- a-Si₃N₄ surface bearing 4.3 NH₂ groups and 4.3 NH groups per nm², reaction Mo(CO)6 → Mo(CO)5* + CO at a full inhibitor layer of trichloro(propyl)silane (bound by Si(nPr)Cl3 + H* → SiC3H7Cl2* + HCl; 2.6 per nm²), 1.16 nm² cell: rev-vdW-DF2//r2SCAN+rVV10 (remark: not checked against measurements; its edge-sharing tetrahedra may be unusually reactive; one patch of a glass that a learned potential made; the slab has a lower form) transition-state energy (relative to the separated reactants) 2.00 eV, activation barrier (from the adsorbed state) 2.53 eV, shift of the transition-state energy by the inhibitor (inhibited less uninhibited surface, each at its best site) 1.34 eV, reaction energy (from the separated reactants to the adsorbed products) 1.25 eV, reaction energy (from the separated reactants to the separated products) 1.27 eV
- Si0.5Ge0.5(100)-(2×1), with one F on each dimer atom, etch step F(g) → F (on the site's own Si), with the surface's Ge-Si (the named bond) parted (the first reaction of F• near the Si-Ge dimer bond of (*Ge)2(*GeF)SiF), at a site where one Si atom starts bonded to F at 1.59, Ge at 2.38, Ge at 2.39, Ge at 2.46 Å, 1.22 nm² cell: r2SCAN+rVV10 (remark: not checked against measurements; one random arrangement of the alloy) reaction energy (from the separated reactants to the product) -4.49 eV
- thermal ALD of RhAl on Al/Rh-terminated RhAl(110) from Rh(Me-amd)(CO)2, then Al(CH3)2Cl, then H2, doses: 10 Pa for 2 s then 100 Pa for 10 s then 100 Pa for 10 s, with 5 s purges, Me-amd: N,N'-dimethylacetamidinate: a mean-field microkinetic model on rev-vdW-DF2 (worse than guessing on published processes) (remark: this model missed its lab check; growth from the precursor alone may be false; the precursor already loosens a ligand as it lands; the model has no sink for the precursor's carbon, so any that stays limits growth; unlimited, CVD-like growth from an endless supply of gas, with solid C favoured) net Al growth per cycle (200 °C) 450 atoms/nm², net Rh growth per cycle (200 °C) 580 atoms/nm², net Al growth per cycle (300 °C) 20000 atoms/nm², net Rh growth per cycle (300 °C) 20000 atoms/nm², net Al growth per cycle (400 °C) 48000 atoms/nm², net Rh growth per cycle (400 °C) 48000 atoms/nm²
- amorphous In-Ga oxide (In:Ga = 1:2), In atom (with a share of the trapped electrons; neighbours O at 2.02, 2.12 and 2.19 Å; nearest metal Ga at 2.54 Å; 2.08 Å from the defect) at an O vacancy (charge 0; the missing O was bonded to 1 In and 2 Ga; nearest metals Ga at 1.4 Å, Ga at 2.0 Å, In at 2.1 Å, Ga at 3.4 Å and Ga at 3.4 Å): LAK ΔSCF on r2SCAN geometries (remark: not checked against measurements; a learned potential made the glass) core-level In 3d binding-energy shift (relative to its element's mean in the defect-free film) -0.38 eV
- Ti diffusion along the Σ9 (114)[1-10] symmetric tilt grain boundary in bcc W: DFT-r2SCAN (remark: this method missed its lab check) activation energy including any defect formation (along [1-10]) 3.17 eV, activation energy including any defect formation (along [22-1]) 4.08 eV, activation energy in the easiest direction minus the bulk's -2.40 eV, activation energy in the easiest direction minus the bulk's, plus the segregation energy -2.88 eV
- zb-AlN:Sc with Sc on 29.2% of cation sites, stress-free, one quasi-random Al34Sc14N48 cell: DFT (LDA) lattice constant a 4.477 Å
- methylated amorphous SiO₂ with 2.8 Si-CH₃/nm² and 1.4 OH/nm² (model of SiOCH), reaction O-H* + SiH2(NEt2)2 → O-SiH2(NEt2)* + HNEt2 (SiH2(NEt2)2 = bis(diethylamino)silane) at a full inhibitor layer of (dimethylamino)trimethylsilane (bound by SiMe3(NMe2) + H* → SiC3H9* + C2H7N; 0.7 per nm²), 1.45 nm² cell, gas at 10 Pa: transition-state theory on HSE06-D3(BJ)//r2SCAN+rVV10 (remark: not checked against measurements; a higher saddle may lie on the way; an unconfirmed saddle; one patch of a glass that a learned potential made; the by-product is still bonded; the slab may have a lower form; with estimated vibrations) log10 of the reverse rate constant in s⁻¹ (250 °C) 3.8
- amorphous In-Zn oxide (In:Zn = 1:5), Zn atom (bonded to 4 O; 2.41 Å from the defect) at interstitial H (charge -1; as H on metal; nearest metals Zn at 1.6 Å, Zn at 1.7 Å, Zn at 2.4 Å, Zn at 2.6 Å and Zn at 3.1 Å): LAK on r2SCAN geometries (remark: such values missed their lab check; a learned potential made the glass; usually not the lowest form at this charge) quadrupole coupling C_Q of ⁶⁷Zn 33.3 MHz
- NH/RuAl(110), Al/Ru-terminated surface, 1.01 nm² cell: rev-vdW-DF2 (remark: not checked against measurements; the surface itself rearranges) mean formation energy per adsorbate (13.8 per nm², against NH3(g) and H2(g)) 0.07 eV, mean formation energy per adsorbate (15.8 per nm², against NH3(g) and H2(g)) 0.36 eV
- monoclinic ZrO₂ of space group P21/c doped with Al (6.25% of cation sites) and Sc (6.25% of cation sites), compensated by vacancies on 3.12% of O sites, stress-free, one quasi-random Zr28Al2Sc2O62 cell: DFT-PBEsol (remark: not checked against measurements) mean optical permittivity 5.12
- hydroxylated m-HfO₂(1̄11) (2.3 terminal OH and 2.3 μ-OH per nm²), band of the Hf-Cl stretch of Cl bonded to Hf (mixed with the skeletal bend at Hf bonded to three Cl and three O; skeletal bend at Hf bonded to Cl and six O; one mode per cell) at the reacting site after the step O-H* + HfCl4 → O-HfCl3* + HCl, 1.3 nm² cell: rev-vdW-DF2 (remark: such values missed their lab check in r2SCAN+rVV10; the product may have lower forms; less sure, as it couples to atoms that were held) harmonic wavenumber 349 cm-1
- the intermediate in the aqueous oxidation of the Si-H bond of Si(AsH2)(SiH3)(OH)-H (a cluster model of silicon with arsenic) by HO2⁻, 3 further explicit waters, etchant at 1 mol/L, multistep oxidation; at this point: adduct: ωB97M-V/SMD//B3LYP-D4 Si-H Wiberg bond order (bond to the leaving group) 0.86, intrinsic atomic orbital charge on the central Si 1.00 e, intrinsic atomic orbital charge on the leaving H -0.20 e
- bond scission of adsorbed N(CH₃)₂ that gives CH₃NCH₂* and H* on iridium (111): r2SCAN+rVV10//rev-vdW-DF2 (remark: the same calculation in rev-vdW-DF2 missed its lab check) activation barrier from the adsorbed reactant 0.35 eV
- Ir atom occupying an Ru site in amorphous Ru₇₂B₂₈, mean over sites: RPBE on r2SCAN geometries (remark: not checked against measurements; a learned potential made the glass) substitution energy (against bulk Ir and bulk Ru) -0.09 eV
- hydroxylated α-Al2O3(0001), with 15.3 bridging OH per nm², reaction O-H* + SiHCl3 → O-SiHCl2* + HCl (first ligand exchange), 1.37 nm² cell: transition-state theory on rev-vdW-DF2//r2SCAN+rVV10 (remark: r2SCAN+rVV10 missed its lab check on barriers) log10 of the rate of crossing the barrier in s⁻¹ (from the gas at 1 Torr, per free site, 100 °C) -1.7, log10 of the rate of crossing the barrier in s⁻¹ (from the gas at 1 Torr, per free site, 200 °C) -1.2, log10 of the rate of crossing the barrier in s⁻¹ (from the gas at 1 Torr, per free site, 300 °C) -0.8, log10 of the rate of crossing the barrier in s⁻¹ (from the gas at 1 Torr, per free site, 400 °C) -0.6, log10 of the rate constant of crossing the barrier in s⁻¹ (from the adsorbed state, 100 °C) 4.8, log10 of the rate constant of crossing the barrier in s⁻¹ (from the adsorbed state, 200 °C) 6.3
- tetragonal zirconium oxide, molybdenum dopant on a zirconium site, with the pure elements as reservoirs: DFT-HSE06 (remark: a hybrid suits this metal reservoir poorly; not checked against measurements) formation energy with Fermi level at valence band top (charge -2) 15.80 eV